Formula, Symmetry, Method, Range-separation parameter μ [Å⁻¹]
K2O (potassium monoxide), Fd-3m, a fit to the RPA's screening (on r2SCAN's bands), 0.95
BaTe2O7, Imma, a fit to the RPA's screening (on r2SCAN's bands), 1.36
InVO4 (indium vanadate), I41/a, a fit to the RPA's screening (on r2SCAN's bands), 1.45
LaF3 (lanthanum trifluoride), P63/mmc, a fit to the RPA's screening (on r2SCAN's bands), 1.48
BiOF (bismuth oxide fluoride), P42/m, a fit to the RPA's screening (on r2SCAN's bands), 1.24
AlPO4 (aluminum orthophosphate), P-6m2, a fit to the RPA's screening (on r2SCAN's bands), 1.24
NbO2F (niobium dioxyfluoride), R-3m, a fit to the RPA's screening (on r2SCAN's bands), 1.18
NaSbO3, C2/m, a fit to the RPA's screening (on r2SCAN's bands), 1.23
NbO(PO4) (niobyl phosphate), I-4m2, a fit to the RPA's screening (on r2SCAN's bands), 1.37
CdTe (cadmium telluride), Im-3, a fit to the RPA's screening (on r2SCAN's bands), 0.71